Computed values

r2SCAN predicts that 3R-copper indium oxide (+1.2% shear strain between [11-20] and [1-100]) has a strain energy Es of 0.335 meV/atom and a shear stress component of 0.654 GPa.
PBEsol predicts that tetragonal ZrNi2Si2 (space group #139) (at 5 GPa) has a volumetric change of -2.534 %.
HSE06 predicts that tetragonal TiSiO4 (titanium orthosilicate) (space group #88) has a calculated lowest direct bandgap of 4.223 eV.
r2SCAN gives orthorhombic CaAgCuSi2 (space group #22) a cell volume per atom of 17.6 Å3/atom.
r2SCAN gives LaRh2Cu4 (space group I4/mmm) a DOS within ~0.2 eV of EF of 0.871 states/eV per atom.
PBEsol predicts that tetragonal W2RhCo (space group #139) has a cell volume per atom of 13.6 Å3/atom.
PBEsol predicts that tetragonal K2CdZrO4 (space group #82) has an ε(0) of 8.7.
mBEEF gives Ag2CuAl3 (space group Cmmm) a calculated Eg of 0.00 eV.